compound, system, functional, remark, result
"Ge(111), with one H on each top Ge atom", "etch step (*Ge)GeBr3 + HCl(g) → *GeH + GeBr3Cl(g) (HCl breaking the last Ge-Ge back bond), 1.25 nm² cell", r²SCAN+rVV10, -, "transition-state shift in the cell's outward dipole moment, referenced to the surface before the step -0.16 e Å; Hirshfeld atomic charge q(Cl) of the reacting atom at the TS -0.20 e; Hirshfeld atomic charge q(H) of the reacting atom at the TS -0.03 e; change in outward dipole moment per cell after the reaction step and removal of any gaseous product, relative to the surface before the step 0.41 e Å"
Si₀.₅Ge₀.₅(100)-(2×1):F (one F per dimer atom), "etch step (*Ge)(*Si)(*SiF)GeF + F2(g) → (*Si)(*SiF)GeF2 + *GeF (F2 breaking the Ge-Ge back bond), at the Ge initially bonded to F (1.75 Å), Si (2.40 Å), Si (2.47 Å) and Ge (2.43 Å), breaking its 2.43 Å bond, 1.22 nm² cell", r²SCAN+rVV10, one random arrangement of the alloy, "change in outward dipole moment per cell after the reaction step and removal of any gaseous product, relative to the surface before the step -0.14 e Å"
bare MgO(100), "etch step COF2(g) → COF (on 1 Mg and 1 O) + F (on 2 Mg), with the surface's Mg-O parted (COF2 breaking its C-F bond), 1.41 nm² cell", r²SCAN+rVV10, the saddle covers only a later part of the step; the saddle may be that of another motion, "transition-state shift in the cell's outward dipole moment, referenced to the surface before the step -0.67 e Å"
silicon (100) surface in the 2×1 reconstruction with one fluorine atom at each end of every dimer, "etch step (*Si)2CF2 → the surface without it + CF2(g) (CF2 leaving; once the site has reacted with 1 F2; C in place of the reacting Si atom), 1.18 nm² surface cell", r²SCAN+rVV10, -, "change in outward dipole moment per cell after the reaction step and removal of any gaseous product, relative to the surface before the step 0.09 e Å"
low-quartz SiO₂ (0001) surface capped with F at 9.7 atoms per nm², "etch step (*O)SiF3 + CH3F(g) → *OCH3 + SiF4(g) (CH3F breaking the last Si-O back bond; once the site has reacted with 1 HF), 1.44 nm² surface cell", r²SCAN+rVV10, other bonds change too, "change in outward dipole moment per cell after the reaction step and removal of any gaseous product, relative to the surface before the step 0.21 e Å"
β-phase Si₃N₄ (0001) surface functionalized with NH₂ at 6.0 groups/nm² and NH at 6.0 groups/nm², "etch step (*N)Si(OH)3 + H2O(g) → *NH + Si(OH)4(g) (H2O breaking the last Si-N back bond, with a neighbouring group of the surface as the proton's relay; once the site has reacted with 2 H2O), 1.50 nm² surface cell", r²SCAN+rVV10, -, "change in outward dipole moment per cell after the reaction step and removal of any gaseous product, relative to the surface before the step 0.29 e Å"
chlorinated (0001) surface of α-Al₂O₃ bearing 5.1 terminal chlorine atoms and 5.1 bridging OH groups per square nanometer, "etch step *AlCl + HCl(g) → *AlCl-Cl + H (on 1 O) (HCl splitting its H-Cl bond), 1.37 nm² surface cell", r²SCAN+rVV10, -, "Δμ⊥ per cell (initial surface → adsorbed products, outward positive) -0.08 e Å"